First-principles data

Calculations on LaPrSc2Pt4Zn2 (space group C222) with PBEsol+SOC yield an electronic DOS in a window of about ±0.4 eV centered on the Fermi energy of 1.161 states/eV per atom, a maximum site-projected spin moment of 1.978 Bohr magnetons, a maximum on-site orbital magnetic moment (absolute value) of 1.622 Bohr magnetons and an enthalpy of mixing ΔH_mix from the I-4m2 end members LaScPt2Zn and PrScPt2Zn of -0.375 meV per atom.

With DFT-r2SCAN, we obtain for AgInTe2 (space group C2/m) an electronic DOS in a window of about ±0.4 eV centered on the Fermi energy of 0.431 states/eV per atom and a highest phonon frequency at q = 0 for the cell used in the calculation of 134.0 1/cm.